Calculated properties

iron(III) oxide-hydroxide (#160)
functional: r2SCAN+rVV10
E_f: -1.4 eV/atom
experiment: Fe2O3(H2O) (phase not stated): formation enthalpy -267.2 kcal/mol (298 K)